DFT results

## SiC [C2/m], neutral Si vacancy (4-fold site), 48-atom cell
DFT-r2SCAN results
calculated gap between filled and empty levels: 0.081 eV

## Ti2CoNiSi2 [Pmn2_1]
PET-OMat-S (machine-learned potential) results
volume: 13.1 Å³/atom